## tetragonal (P42/nmc) Hf0.5Zr0.5O2 with Ca on 3.12% of the cation sites and Ta on 6.25% of the cation sites, stress-free, one quasi-random Zr15Hf14Ta2CaO64 cell
HSE06 on r²SCAN+rVV10 geometries results
remark: not checked against measurements; the tetragonal cell is distorted, and is tetragonal only on average
highest filled level relative to the polar Pca21 phase's (aligned at the anions): -0.06 eV
lowest empty level relative to the polar Pca21 phase's (aligned at the anions): -0.04 eV

## tetragonal (P42/nmc) HfO2 with Al on 12.5% of the cation sites and Mo on 6.25% of the cation sites, stress-free, one quasi-random Hf26Al4Mo2O64 cell
HSE06 on r²SCAN+rVV10 geometries results
remark: not checked against measurements; the tetragonal cell is distorted, and is tetragonal only on average
highest filled level relative to the polar Pca21 phase's (aligned at the anions): -0.14 eV
lowest empty level relative to the polar Pca21 phase's (aligned at the anions): 0.28 eV

## non-polar orthorhombic (Pbcn) HfO2 with Al on 9.38% of the cation sites and V on 9.38% of the cation sites, stress-free, one quasi-random Hf26Al3V3O64 cell
HSE06 on r²SCAN+rVV10 geometries results
remark: not checked against measurements
highest filled level relative to the polar Pca21 phase's (aligned at the anions): -0.11 eV
lowest empty level relative to the polar Pca21 phase's (aligned at the anions): 0.21 eV

## Ca-W co-doped m-ZrO2 (P21/c), 6.25 cat% Ca and 6.25 cat% W, zero stress, one Zr28Ca2W2O64 special quasirandom structure (SQS)
HSE06 on r²SCAN+rVV10 geometries results
remark: not checked against measurements
highest filled level relative to the polar Pca21 phase's (aligned at the anions): -0.03 eV
lowest empty level relative to the polar Pca21 phase's (aligned at the anions): -0.09 eV

## C-doped m-ZrO2 (P21/c), 1.56% of anion sites substituted, with 1.56% compensating O vacancies, no applied stress or strain, modeled with a Zr32CO62 cell
HSE06 on r²SCAN+rVV10 geometries results
remark: not checked against measurements
highest filled level relative to the polar Pca21 phase's (aligned at the anions): -0.05 eV
lowest empty level relative to the polar Pca21 phase's (aligned at the anions): -0.15 eV

## orthorhombic antipolar ZrO2 (space group No. 61, Pbca) containing magnesium on 6.25% and tantalum on 12.5% of its cation sites, zero stress, one Zr26Ta4Mg2O64 special quasirandom structure (SQS)
HSE06 on r²SCAN+rVV10 geometries results
remark: not checked against measurements
highest filled level relative to the polar Pca21 phase's (aligned at the anions): 0.07 eV
lowest empty level relative to the polar Pca21 phase's (aligned at the anions): -0.15 eV

## monoclinic (P21/c) ZrO2 with Y on 6.25% of the cation sites and H on 3.12% of the anion sites, stress-free, one quasi-random Zr30Y2O62H2 cell
HSE06 on r²SCAN+rVV10 geometries results
remark: not checked against measurements
highest filled level relative to the polar Pca21 phase's (aligned at the anions): -0.03 eV
lowest empty level relative to the polar Pca21 phase's (aligned at the anions): -0.13 eV

## monoclinic (P21/c) Hf0.5Zr0.5O2 where La occupies 3.12% of the cation sites and F occupies 1.56% of the anion sites, zero stress, one Zr16Hf15LaO63F special quasirandom structure (SQS)
HSE06 on r²SCAN+rVV10 geometries results
remark: not checked against measurements
highest filled level relative to the polar Pca21 phase's (aligned at the anions): 0.02 eV
lowest empty level relative to the polar Pca21 phase's (aligned at the anions): -0.25 eV